crystal  symmetry  case  theory  remark  result
FeTa4Zn  P4/mcc, #124  -  PBEsol  -  elastic constant C33 309.8 GPa; elastic constant C44 89.06 GPa; Poisson's ratio (Hill average) 0.326; longitudinal speed of sound in a polycrystal 4.588 km/s; transverse speed of sound in a polycrystal 2.333 km/s; elastic Debye temperature 309.8 K
Ag2Al8Cu3  Cmmm, #65  point defect In_Ag, 1 in every 4 substituted  HSE06  -  substitution energy 1.18 eV
AgCa2Ni3Sb4  P-4m2, #115  point defect Pt_Ag, 1 in every 4 substituted  HSE06  -  density of states within about 0.4 eV of the Fermi level 0.361 states/eV per atom
NbP4Ta3  Imm2, #44  -  r2SCAN+SOC  doubtful: it includes the strain energy of another functional's geometry  formation energy -1.04 eV per atom
Mg2CdHgSe4  Cm  -  MACE-MPA-0 (machine-learned potential)  -  transverse speed of sound in a polycrystal 1.772 km/s; elastic Debye temperature 193.0 K
Al3As2In3Sb4  Cm, #8  point defect Te_Sb (site 4 of 4), 6.25% Te-doped  r2SCAN  -  lattice constant a 19.19 Å; lattice constant b 4.388 Å; lattice constant c 8.811 Å; mean distance from the doped site to its 4 nearest neighbours 2.833 Å; change in volume per atom 0.513 %
GaIn3Se4  R3m, #160  -  rVV10  -  calculated gap between filled and empty levels 0.000 eV
tetragonal SrTiO3  I4/mcm  Co substituting for Ti, 1 in 8  r2SCAN+rVV10  -  net spin moment of the cell 5 μB; largest spin moment on one atom 3.268 μB
LaNiO3  C2/c, #15  -  r2SCAN  doubtful  magnetic moment 0.20 μB per atom
In4PAsBi2  Amm2  -  optPBE-vdW  -  elastic Debye temperature 163.7 K
Cd2S3SeZn2  Amm2, #38  -  SG4  -  calculated widest gap near the Fermi level 0.986 eV; calculated gap between filled and empty levels 0.986 eV
TaTe4  Cccm  Co substituting for Ta, 1 in 8  r2SCAN  -  substitution energy 1.59 eV